formula; symmetry; case; functional; result
Ag4InGa; Cmcm; -1.5% biaxial strain in the (100) plane; OFR2; DOS within ~0.4 eV of E_F 0.232 states/eV per atom
TlGaSTe; P3m1; +3% biaxial strain in the (0001) plane; vdW-DF-C09; cell volume per atom 30 A^3/atom
ordered In0.5Al0.5Se; I-42d, tetragonal; -; PBEsol0; calculated energy gap 2.6 eV
Fe15Pt; Pm-3m, cubic; +0.5% uniaxial deformation along [001]; r²SCAN; "DOS within ~0.4 eV of E_F 0.608 states/eV per atom; spin polarization near the Fermi level -43.48 %; largest single-site spin moment (m_max) 2.704 μB"